PtSeTe (P21/m), (010) surface, 7.8 Å film by mBEEF -> average DOS within approximately ±0.2 eV of the Fermi level 0.576 states/eV per atom
monoclinic Hf3VS4Se4 (#6), 2D sheet, 1-layer by BEEF-vdW -> average DOS within approximately ±0.2 eV of the Fermi level 0.423 states/eV per atom, spin polarization around the Fermi energy 89.36 %, largest atomic spin magnetic moment 1.183 μ_B
HfTaC2 (P4/nmm) by SG4 -> average DOS within approximately ±0.2 eV of the Fermi level 0.271 states/eV per atom
Pd4Au3Sn (I4/mmm), (100) surface, 10.4 Å film by GGA-PBEsol -> average DOS within approximately ±0.2 eV of the Fermi level 0.349 states/eV per atom